Simulation summary

crystal; symmetry; system; theory; remark; result
Si(GeH3)3-H cluster modelling SiGe, with its Si-H bond oxidized by H2O2 + HF in aqueous solution; -; one-step oxidation mechanism, with 3 additional explicit waters, etchant as a preformed complex at 1 M; ωB97M-V/SMD//B3LYP-D4; this method missed its lab check; "gas-phase electronic part of the Gibbs energy barrier at 25 °C 109.0 kJ/mol; continuum solvation part of the Gibbs energy barrier at 25 °C -11.0 kJ/mol; zero-point part of the Gibbs energy barrier at 25 °C -4.9 kJ/mol; thermal enthalpy part of the Gibbs energy barrier at 25 °C 2.1 kJ/mol; entropic (-TΔS) part of the Gibbs energy barrier at 25 °C 50.0 kJ/mol"
BN; F-43m; C on B's site next to interstitial H, charge -2, C1 but nearly Cs symmetry, local vibrational mode: the highest of 3, mainly a stretch of C-H; r²SCAN; -; "share of the mode's kinetic energy (on the defect's H) 0.93; share of the mode's kinetic energy (on the defect's C) 0.07; angle of the motion from a ⟨100⟩ direction (for the defect's H) 25 degrees"
gaseous Zn(dmp)2; -; name: bis(3-dimethylaminopropyl)zinc; ωB97M-V without VV10//ωB97X-D3(BJ); not checked against measurements; mean static electronic polarizability 24.4 Å³
monoclinic HfO2; P21/c; Ba on Hf's site next to Ta on Hf's site, charge 0, spin 1/2, about C1 symmetry, nucleus: O with 2 Hf at 2.00 to 2.06 Å, 1 O at 2.04 Å and 1 Ba at 2.45 Å, 2.04 Å from the atom with the most spin; HSE; this charge is never the stable one; "principal ¹⁷O hyperfine value (smallest in size) 5.82 MHz; principal ¹⁷O hyperfine value (middle in size) 7.48 MHz; principal ¹⁷O hyperfine value (largest in size) -212 MHz; core-polarization part of the isotropic ¹⁷O hyperfine coupling 62.5 MHz"
orthorhombic ZrSi2; Cmcm, no. 63; suspended (110)-oriented film, 1.19 nm in thickness,, 20 atomic planes, both surfaces truncated at the Si plane 0.37 Å above the next Si plane; RPBE on rescaled r²SCAN geometries; not checked against measurements; "excess energy over the bulk crystal (0 K, surplus atoms referred to diamond Si) 0.256 eV/atom; excess energy per nominal surface area (0 K, surplus atoms referred to diamond Si) 1.44 J/m²"
4H-SiC; P63mc, no. 186; substitutional Re on the C site (ReC), 4H, Re_C(k), q = +1, 2 unpaired spins, relaxed off-center, no phonon–carrier scattering, n_def = 1×10²⁰ cm⁻³; r²SCAN + T-matrix and Boltzmann transport; "this method missed its lab check on dopants that give free carriers; the defect's scattering is probably a little low; leaves out scattering by the defect's spin or reorientation"; "lattice thermal conductivity at 300 K (perpendicular to c) 111 W/(m K); lattice thermal conductivity at 300 K (along c) 102 W/(m K)"
elementary step AlH(CH3)Cl* + * → AlH(CH3)* + Cl* on NiAl(100) with Al termination; -; -; optB88-vdW//rev-vdW-DF2; this method puts whole depositions too far uphill; reaction energy (each species adsorbed separately) -0.25 eV
gas-phase abstraction Ru(PhEt)(chd) + F → Ru(cyclo[C(CHCH3)CHCHCHCHCH])(chd) + HF; -; PhEt: ethylbenzene, chd: 1,3-cyclohexadiene; r²SCAN-D4//ωB97X-D3(BJ); the same calculation in ωB97M-V missed its lab check on transition metals' reaction enthalpies; reaction enthalpy at 298 K -205.1 kJ/mol
sublimation Mg2(C8H11N2)2(tBu)2(s) → Mg2(C8H11N2)2(tBu)2(g) (C8H11N2 has SMILES CC(C)N=Cc1ccc[n-]1); -; P-1 phase, molecular solid, 1 formula unit in each primitive cell; rev-vdW-DF2; "this method missed its lab check on differences between like compounds; probably too high, as the crystal has no thermal expansion or disorder"; sublimation entropy at 298 K and 1 bar 283 J/(mol K)
Ge atom dissolved interstitially in amorphous Zr2Al2O7; -; E_F = E_g/2 above the VBM; PBEsol on r²SCAN geometries; "not checked against measurements; a learned potential made the glass"; most stable charge state 2 e
amorphous Ga-Zn-O with Ga:Zn = 5:1; -; "Zn atom (bonded to 4 O; 3.86 Å from the defect) at an O vacancy holding two H (charge 0; as two H on metals; the missing O was bonded to 3 Ga; nearest metals Ga at 1.9 Å, Ga at 2.1 Å, Ga at 2.6 Å, Ga at 3.0 Å and Ga at 3.4 Å)"; r²SCAN; "not checked against measurements; a learned potential made the glass; with the core hole its sign may differ"; "initial-state Zn 1s binding-energy shift (relative to its element's mean in the defect-free film) -0.01 eV; initial-state Zn 1s binding-energy shift (relative to the same atom without the defect) 0.16 eV"
reaction 12 ScSi(s) + Sc(Me-amd)3(g) → 7 ScH2(s) + 6 ScN(s) + 12 SiC(s) + 13/2 H2(g); -; Me-amd: N,N'-dimethylacetamidinate; optB88-vdW//rev-vdW-DF2; this method missed its lab check, putting depositions too far uphill; "electronic reaction energy -21.29 eV; reaction free energy with each gas at 1 bar (200 °C) -25.04 eV; reaction free energy with each gas at 1 bar (300 °C) -25.20 eV; reaction free energy with each gas at 1 bar (400 °C) -25.38 eV"
LaF3(0001); -; "ligand transfer F* + BCl3 → Cl* + BFCl2, which hands Cl to a top La atom (originally bonded to 9 F; already with 2 Cl in place of as many F), 1.33 nm² cell"; r²SCAN+rVV10; "other bonds change too; the saddle may be that of another motion"; "zero-point correction to the activation barrier (from the adsorbed state) 0.00 eV; zero-point correction to the transition-state energy (relative to the separated reactants) 0.04 eV"
N on C's site near the interface of nitrided SiO2 on the polar faces of 4H-SiC; -; 1.4 Å into 4H-SiC from interface 1, Si face (0001) of 4H-SiC against nitrided SiO2; HISS; "one site in one model; the same calculation in HSE06 missed its lab check"; transition level above valence band of 4H-SiC (+1/-1) 3.55 eV
β-Si3N4; P63/m; B on Si's site next to C on Si's site, net spin 0 μB at charge -1 and 1 μB at charge -2; HISS; "the pair isn't bound at some charges; such barriers missed their lab check, and real ones can be far lower"; classical capture barrier from the configuration-coordinate curves (electron capture at charge -1) 0.16 eV
anatase TiO2; I41/amd; interstitial Ni, in the lowest form on its migration path; GGA-PBEsol; "a rival form or path lies close; the supercell may bias an open shell's anisotropy; not checked against measurements"; "lowest principal value of the elastic dipole (positive if it expands the crystal) (charge +2, Fermi level at the valence band top) 6.0 eV; middle principal value of the elastic dipole (positive if it expands the crystal) (charge +2, Fermi level at the valence band top) 10.9 eV; highest principal value of the elastic dipole (positive if it expands the crystal) (charge +2, Fermi level at the valence band top) 11.3 eV"